DFT results

crystal  system  method  remark  ΔE per O added as peroxide (from bare film + O$_{2}$, ΔE < 0 favourable) [eV]
a free-standing (100) film of 6 cation layers cut from polar orthorhombic (Pca21) HfO2  polar axis c, with 2 × (O added as a peroxide) on each face per 25 Å² cell  r2SCAN on r2SCAN+rVV10 geometries  not checked against measurements; the bare film is only metastable  0.419